With r2SCAN+rVV10, we obtain for TiN(001) on SrF2(110) (fluorite structure) (remark: this method failed a lab check: a work of adhesion's change between two substrates) a work of separation of 0.68 J/m², a work of adhesion (at most twice the metal's surface energy) of 0.68 J/m² and a contact angle of 128 degrees.